ScCuBeP2 [P3m1]
functional: r2SCAN meta-GGA
reflectance (450 nm): 39 %
reflectance (550 nm): 44 %
reflectance (633 nm): 46 %
reflectance (650 nm): 46 %

Ca<sub>3</sub>Mg<sub>2</sub>Ag<sub>3</sub> [P6<sub>3</sub>/mcm]
functional: r2SCAN meta-GGA
reflectance (450 nm): 66 %
reflectance (550 nm): 73 %
reflectance (633 nm): 77 %
reflectance (650 nm): 76 %

ScFeNi2C [P4/mmm]
functional: r2SCAN meta-GGA
reflectance (450 nm): 40 %
reflectance (550 nm): 45 %
reflectance (633 nm): 48 %
reflectance (650 nm): 49 %

Mg2RhZn [Cmcm]
functional: r2SCAN meta-GGA
reflectance (450 nm): 48 %
reflectance (550 nm): 54 %
reflectance (633 nm): 53 %
reflectance (650 nm): 53 %